Computed values

crystal & case & method & result \\
\hline
supported Fe5 cluster on the bare (10-10) facet of ZnO in the wurtzite (B4) structure & lowest-energy 3D or upright configuration & r2SCAN+rVV10 & shortest Fe-Fe distance within the cluster 2.27 Å; shortest distance to a surface O atom 1.98 Å; net Bader charge on the cluster 1.33 e; net Hirshfeld spin moment on the cluster 15.2 μB; adhesion energy against the free cluster frozen in this shape (positive if bound) 6.07 eV \\
cluster of 3 Fe atoms on a 1L h-BN sheet & most stable of the structures adsorbed flat & r2SCAN+rVV10 & shortest Fe-Fe distance within the cluster 2.16 Å; shortest distance to a surface N atom 2.13 Å; net Bader charge on the cluster 0.49 e; net Hirshfeld spin moment on the cluster 10.0 μB; adhesion energy against the free cluster frozen in this shape (positive if bound) 0.95 eV \\